First-principles data

Task: estimate the r2SCAN+rVV10 result for Y-doped polar orthorhombic (Pca2_1) ZrO2 with Y on 6.25% of cation sites, compensating vacancies on 1.56% and uncompensated vacancies on 1.56% of the O sites (stress-free cell, one SQS of composition Zr30Y2O62, uniform +P to -P reversal, polar ↔ spacer layers).
Answer: V_TS per cation 34.17 Å3 and calculated bandgap energy (at the transition state) 1.29 eV

Q: What does r2SCAN + T-matrix and Boltzmann transport give for an antimony dopant on a magnesium site in B1 magnesia (+3 charge state, excluding phonon scattering by free carriers) (remark: this method missed its lab check on dopants that give free carriers; the defect's scattering is probably a little low)?
A: The defect concentration giving Δκ_L/κ_L,0 = −10% at 300 K is 1.9e+19 cm⁻³ and the defect concentration giving Δκ_L/κ_L,0 = −50% at 300 K is 2.5e+20 cm⁻³.

Q: What does hybrid DFT (HSE06) give for titanium in an interstitial position in 4H-silicon carbide in #186 (4H polytype, charge +2, spin 1, about C3v symmetry, nucleus: Si with 4 C at 1.88 Å, 3.95 Å from the atom with the most spin, mean of 3 alike)?
A: The net spin within the atom's Voronoi cell is 0.009 electrons, the spin-up minus spin-down s occupation in the atom's PAW sphere is -0.001 electrons, the p contribution to the site's PAW-sphere spin magnetisation is -0.003 electrons and the atomic d spin population ρ_d (PAW sphere) is 0.005 electrons.

Q: What does optB88-vdW//r2SCAN+rVV10 give for the reaction O-H* + BuCCH → O-(BuCCH·H)* (BuCCH = 1-hexyne) on OH-terminated amorphous SiO2 (4.1 OH nm⁻²) (in-plane cell area 1.45 nm²) (remark: r2SCAN+rVV10 missed its lab check on barriers; one patch of a glass that a learned potential made; the slab has a lower form)?
A: The barrier height measured from the adsorbed state is 1.45 eV and the E_TS relative to the separated reactants is 0.31 eV.

Q: What does harmonic transition-state theory on optB88-vdW//rev-vdW-DF2 give for cyclo[C(C(CH3)2)CHCHC(CH3)(O)CHCH]* + O* → cyclo[C(C(CH2)(CH3))CHCHC(CH3)(O)CHCH]* + OH* on Ru(10-11) (remark: the same calculation in rev-vdW-DF2 missed its lab check on barriers)?
A: The log10(k_f/s⁻¹) at 200 °C, per site at unit coverages is 0.3, the log10(k_f/s⁻¹) at 300 °C, per site at unit coverages is 2.5, the log10(k_f/s⁻¹) at 400 °C, per site at unit coverages is 4.1 and the log10 k_b (s⁻¹ per site, unit coverages) at 300 °C is 3.2.

Q: What does HSE06 on r2SCAN geometries give for an O atom (bonded to 3 Ga at 1.83 to 1.97 Å) in amorphous In-Ga-O with In:Ga = 1:5 (defect-free, melt-quenched sample 1) (remark: such values missed their lab check; a learned potential made the glass)?
A: The oxygen-17 quadrupolar coupling C_Q is 5.66 MHz.

Q: What does PBEsol on rescaled r2SCAN geometries give for a free-standing 0.72 nm thick (110) film of Al3Sc in Pm-3m (5 atomic layers, both faces Al-terminated, with 4.2 H atoms/nm² adsorbed in an ordered layer on the top face, 300 K, current along [1-10]) (remark: not checked against measurements)?
A: The width-normalised Sharvin conductance G_Sh/W is 5.37 G₀/nm, the conductance per unit cross-section in the ballistic limit is 0.578 ×10¹⁵ S/m², the Sharvin conductance per unit area relative to the bulk value is 1.00, the electrical conductivity normalized to the bulk value for the same constant relaxation time is 0.672 and the ballistic conductance ratio G/G_clean (same crystallographic direction) is 0.877.

Task: estimate the r2SCAN-D4/SMD//B3LYP-D4 result for the reaction of the OH⁻ anion with Sc(OH)2(H2O)–NHSc(OH)2(H2O) (model compound for ScN) that cleaves the Sc–N linkage in water (3 more waters included explicitly, 1 mol dm⁻³ etchant, proceeds by hydrolysis) (remark: this method missed its lab check; the metal has fewer neighbors than in many solids, so may react far more easily than its film; the metal may hold too few waters; ωB97M-V's barriers on metals are below measured ones; forms with a further bridge, which can be much lower, were left out).
Answer: Gibbs free energy barrier at 25 °C (largest rise from the reactants or any preceding minimum) 33.9 kJ/mol and common logarithm of the transition-state theory (TST) rate per bond per second in 1 molar etchant at 25 °C 6.9

Task: estimate the rev-vdW-DF2 result for CH3NCC(CH2)O* → CH3NC* + CH2CO* on Ni-terminated δ-Ni2Si(100) (lattice parameters b < a < c) (remark: this method missed its lab check).
Answer: intrinsic activation energy of the surface step, from the adsorbed reactant 1.02 eV

Q: What does HSE06 on r2SCAN geometries give for an O atom (neighbours Ga at 1.87 Å (which has 4 O), In at 2.08 Å (5 O), In at 2.17 Å (4 O), Zn at 2.37 Å (6 O); 3.44 Å from the defect) at an O vacancy (charge +1; the missing O was bonded to 2 In, 1 Ga and 1 Zn; nearest metals In at 1.9 Å, Zn at 2.3 Å, In at 2.8 Å, Ga at 3.3 Å and Ga at 3.4 Å) in a-InGaZnO4 (cooling rate 270 K/ps) (remark: not checked against measurements; a learned potential made the glass; it may ionize in a larger cell; this form is never the stable one in HSE06)?
A: The ¹⁷O Fermi contact term is -87.0 MHz, the principal ¹⁷O HFCC (smallest in magnitude) is -76.0 MHz, the principal value of A(¹⁷O) with the second-largest magnitude is -76.0 MHz and the largest-magnitude principal value of the ¹⁷O hyperfine tensor is -109 MHz.

Q: What does optB88-vdW//r2SCAN+rVV10 give for the reaction aniline → C6H6N* + H* (by C-H scission) on bare Mo(110) (1.12 nm² cell) (remark: r2SCAN+rVV10 missed its lab check on barriers)?
A: The barrier height measured from the adsorbed state is 0.90 eV and the E_TS relative to the separated reactants is -2.03 eV.

Q: What does HSE06 ΔSCF on r2SCAN+rVV10 geometries give for a surface Al atom (bonded to 5 O; 1.4 Å below the surface's top heavy atom) of amorphous Al2O3 with a surface OH density of 7.2 nm⁻² (remark: one small patch, and a learned potential made the glass; the surface is metastable, as it has a lower form)?
A: The aluminum 2p3/2 core-electron binding energy shift (ΔCEBE) from the same level in the substrate is 0.22 eV.

Q: What does transition-state theory on r2SCAN+rVV10 (no better than guessing on published processes) give for the initial uptake of (1-ethyl-1,4-cyclohexadiene)(ethylbenzene)ruthenium after the inhibitor bis(dimethylamino)dimethylsilane (100 Pa; a layer with a one-molecule gap in each cell wherever it stays) on clean TiN(100) versus NH2/NH-terminated amorphous Si3N4 (4.3 and 4.3 nm⁻², respectively) (at 10 Pa precursor) (remark: this method missed its lab check on sticking probabilities; first steps on ideal surfaces, not a film's selectivity; one patch of a glass that a learned potential made; the slab has a lower form; this approach missed its lab check on selectivity; uptake on Si3N4 is rough; uptake on TiN(100) is rough)?
A: The log10(rate on TiN(100) / rate on Si3N4) at 250 °C is 13.3 and the log10(rate on TiN(100) / rate on Si3N4) at 350 °C is 6.2.

Q: What does PBE0-D4//rev-vdW-DF2 give for gaseous Al3(NMe2)3H6 in the saturated vapor over solid Al3(NMe2)3H6 (crystalline molecular solid, P21/c symmetry, primitive-cell Z = 4) (remark: the same calculation in rev-vdW-DF2 missed its lab check on differences between like compounds; melting and decomposition are ignored; this method overstates metal-organics' vapor pressures, on average over tenfold)?
A: The mol. frac. at temp. where VP is 1 Torr is 1.

Q: What does a collision-limit estimate on ωB97M-V//PBE0-D3(BJ) give for the gas-phase reaction CoCl2(tmeda) → CoCl2 + tmeda (tmeda: tetramethylethylenediamine) (remark: not checked against measurements; unsure, as CCSD(T) disagrees)?
A: The maximum possible log10 k∞ at 200 °C, k∞ in s⁻¹ is -4.8, the maximum possible log10 k∞ at 300 °C, k∞ in s⁻¹ is -0.8 and the maximum possible log10 k∞ at 400 °C, k∞ in s⁻¹ is 2.1.

Q: What does rev-vdW-DF2//r2SCAN+rVV10 give for H2 adsorbed on a full inhibitor layer of acetic acid (bound by AcOH + OH* → C2H3O2* + H2O; 4.5 per nm²) on hydroxylated m-ZrO2(-111), bridging OH coverage 4.5 nm⁻² (in-plane cell area 1.33 nm²) (remark: r2SCAN+rVV10 missed its lab check on layers' densities and losses)?
A: The molecular adsorption energy (negative if bound) is -0.19 eV.

Q: What does ωB97M-V//PBE0-D3(BJ) give for the gas-phase reaction TeBr2 → TeBr + Br (remark: spin-orbit coupling is treated only roughly)?
A: The bond dissociation enthalpy, ΔH_298 is 187.7 kJ/mol, the Δ_rG (298 K, 1 bar) is 154 kJ/mol, the Δ_rG (500 K, 1 bar) is 130 kJ/mol and the Δ_rG (700 K, 1 bar) is 106 kJ/mol.

Task: estimate the r2SCAN molecular dynamics result for one impact of a neutral 8 eV He atom on bare W(100) slab (incident along the normal, on a line that passes 0.55 Å from W at the top and 1.49 Å from W 1.5 Å below the top, slab at 0 K) (remark: not checked against measurements; one trajectory, not a mean).
Answer: final polar angle of the scattered He atom relative to the surface normal 47 deg and angle between the incident and final velocities of the scattered He 133 deg

Q: What does transition-state theory on optB88-vdW//r2SCAN+rVV10 give for the reaction HfCl4 → HfCl3* + Cl* at a full inhibitor layer of 2,2,6,6-tetramethyl-3,5-heptanedione (enol) (bound by Hthd + OH* → C11H19O2* + H2O; 1.7 per nm²), less one molecule per cell, on OH-terminated amorphous HfO2 (6.7 OH nm⁻²) (1.19 nm² slab cell, gas phase at 10 Pa) (remark: not checked against measurements; one patch of a glass that a learned potential made; with estimated vibrations)?
A: The log10 of the surface reaction rate constant relative to the adsorbed state, k in s⁻¹, T = 250 °C is 8.8.

Task: estimate the DFT (r2SCAN) result for crystalline silicon (Fd-3m) with 2.3×10²⁰ cm⁻³ of germanium impurities occupying 0.463% of the lattice sites (periodically doped with neutral impurities, r2SCAN cell parameters from before doping) (remark: the relaxation didn't fully converge).
Answer: mean stress-free linear lattice strain 0.018 % and Δa/a per unit doping concentration 0.76 Å3

Task: estimate the r2SCAN+rVV10 result for NH adsorbed on single-layer MoS2 without a substrate (adsorbed as the whole molecule, 0.72 per square nanometre) (remark: not checked against measurements).
Answer: adsorption energy, negative when adsorption is favourable -1.78 eV

Task: estimate the rev-vdW-DF2//r2SCAN+rVV10 result for the reaction H2O(g) → O(surface) + H2(g) on O-adsorbed Al(100) (θ = 9.4 O/nm², initially adsorbate-free surface) (1.27 nm² slab cell) (remark: r2SCAN+rVV10 missed its lab check; a rebuilt layer, which a real surface needn't reach).
Answer: mean ΔE_rxn from zero up to this coverage -2.39 eV

Task: estimate the r2SCAN+SOC + Boltzmann transport with a constant mean free path result for YNiAl3 in Pnma (r2SCAN structure, axes b < a < c) (remark: not checked against measurements).
Answer: three-axis-averaged transverse orbital Δρ/ρ(0) at Bℓ = 100 T nm (ℓ the mean free path) 3.5 %, three-axis-averaged transverse orbital Δρ/ρ(0) at Bℓ = 1000 T nm (ℓ the mean free path) 67 %, longitudinal orbital magnetoresistance Δρ/ρ at Bℓ = 100 T nm, averaged over three axes 0.62 % and longitudinal orbital magnetoresistance Δρ/ρ at Bℓ = 1000 T nm, averaged over three axes 9.0 %

Q: What does DFT (r2SCAN) give for a Zn atom (bonded to 4 O at 1.93 to 2.15 Å) in amorphous Ga-Zn-O with Ga:Zn = 2:1 (defect-free, melt-quenched sample 2) (remark: such values missed their lab check; a learned potential made the glass)?
A: The QCC C_Q for Zn-67 is 24.9 MHz and the EFG tensor asymmetry is 0.10.

Task: estimate the DFT (r2SCAN) result for an O atom (bonded to 2 In and 1 Zn; to 2 In and 2 Zn without the defect; 2.38 Å from the defect) at an O vacancy holding one H (charge +1; as H on metal; the missing O was bonded to 1 In, 2 Ga and 1 Zn; nearest metals Ga at 1.8 Å, Zn at 2.0 Å, Ga at 2.3 Å, In at 2.6 Å and In at 3.3 Å) in amorphous In-Ga-Zn oxide (In:Ga:Zn = 2:1:3) (remark: such values missed their lab check; a learned potential made the glass).
Answer: oxygen-17 quadrupolar coupling C_Q 3.51 MHz and EFG tensor asymmetry 0.08

Task: estimate the hybrid DFT (HSE06) result for Nb on Ge's site in zinc-blende GeSi in F-43m (ordered model, charge +1, Nb relaxed off the site) (remark: from a small supercell, whose images affect the defect strongly).
Answer: length of each of the 3 shortest Nb–Si contacts, counting neighbors of Nb and of its unrelaxed position 2.46 angstrom, spring constant for stretching between niobium and each of the 3 closest silicon atoms adjacent to it or to its initial position 10.3 eV/Å², d(Nb–Si) for the 4th closest Si atom among the neighbours of Nb and of its initial site 2.79 angstrom and Nb–Si bond-stretching force constant (4th closest Si atom among the neighbours of Nb and of its original site) 2.9 eV/Å²

Q: What does r2SCAN+rVV10 give for the reaction Si2H6(g) → SiH3* + SiH3* (dissociative adsorption) at two top atoms that surface each other across a trough (bare Si and bare Si) on hydrogen-passivated silicon (110) surface outside the reaction site (in-plane supercell area 1.25 nm²) (remark: not checked against measurements)?
A: The E_ads before reaction (negative = bound) is -0.27 eV and the reaction energy ΔE, separated reactants → product is -2.38 eV.

Task: estimate the RPBE result for carbon in an interstitial position in fcc iridium in #225 (in the lowest-energy configuration along its migration path) (remark: the same calculation in PBEsol missed its lab check).
Answer: V_rel 8.4 Å3

Q: What does ωB97M-V//ωB97X-D3(BJ) give for gaseous PHCl2 (name: dichlorophosphine)?
A: The vertical ionization potential is 10.20 eV.

Task: estimate the ωB97X-D3(BJ) result for the transition state for the protolysis reaction TiCl4 + (CH3)2NNH2 → Ti(CH3N(CH3)NH)Cl3 + HCl in the gas phase (singlet PES).
Answer: absolute frequency of the imaginary mode 825 1/cm and Hirshfeld fragment charge (first reactant) -0.35 e

Q: What does optB88-vdW//rev-vdW-DF2 give for CNH2* dissociation to NH2* + C* on β-Mo2N(001) (Mo/N termination) (remark: the same calculation in rev-vdW-DF2 missed its lab check)?
A: The intrinsic activation energy of the surface step, from the adsorbed reactant is 0.57 eV.

Q: What does rev-vdW-DF2 on r2SCAN+rVV10 geometries give for the reaction Si-O + HF → Si-F + H-O of one molecule with one Si-O bond in amorphous silicon oxycarbide with 9% C and no H (modelled as Si42C10O64) (at one 1.7 Å bond picked for a low transition state, with the attacked Si bonded to 3 O and 1 C, and the leaving O to 2 Si at an angle of 125° to the bond) (remark: not checked against measurements; the glass is a bond-switching model)?
A: The ΔE(free molecule + empty glass → pre-reaction complex) is -0.34 eV.